{"formula": "Zn diffusion along the coincidence-site-lattice interface between Cu(111) and Al-terminated α-Al2O3(0001)", "case": "matched at 13:4 surface cells, rotated by 13.9°, Al2O3 strained by -4.2% and -4.2%", "xc": "RPBE", "remark": "the same calculation in r2SCAN missed its lab check; an idealized interface; metastable, as the host can rebuild around the defect; the cell's two interfaces act on each other across the thin layer", "activation energy Q for diffusion parallel to [-101], incl. any defect formation [eV]": 1.32, "activation energy Q for diffusion parallel to [1-21], incl. any defect formation [eV]": 1.32, "activation energy difference relative to bulk diffusion, along the easiest direction [eV]": -0.32, "Qgb,min − Q_bulk + E_seg [eV]": -0.87}
{"formula": "amorphous In-Ga oxide (In:Ga = 1:5)", "case": "Ga atom (bonded to 5 O; 3.62 Å from the defect) at an O vacancy holding one H (charge -1; as H on metal; the missing O was bonded to 1 In and 2 Ga; nearest metals Ga at 1.3 Å, Ga at 2.0 Å, In at 2.2 Å, Ga at 3.5 Å and Ga at 3.6 Å)", "xc": "HSE06 on r2SCAN geometries", "remark": "such values missed their lab check; a learned potential made the glass; metals trap two of the electrons, and in HSE06 such forms are almost never as stable as charge +1", "⁷¹Ga quadrupolar coupling constant C_Q [MHz]": 13.7}
{"formula": "an interstitial N2 molecule in amorphous In-Ga oxide (In:Ga = 1:1)", "xc": "r2SCAN", "remark": "a learned potential made the glass; not checked against measurements; a lower hop is often missed; one hop doesn't show how mobile it is", "site-to-site standard deviation of the lowest activation energy for a single N2 hop (sites beside voids, charge 0) [eV]": 0.94}
{"formula": "zero-bias junction of FE Hf0.5Zr0.5O2(001) (Pca2_1) with Ta-terminated TaN(111) on both sides", "case": "8 cation planes thick, ordered alloy, rock-salt TaN strained to fit the film, abrupt single-domain model, polarization counted from cubic fluorite, with 1/2 H added for each outermost cation at its top interface, polarized away from the top interface", "xc": "r2SCAN+rVV10", "remark": "not checked against measurements", "ratio of the out-of-plane polarization in the middle of the film to that of the bulk [%]": 114}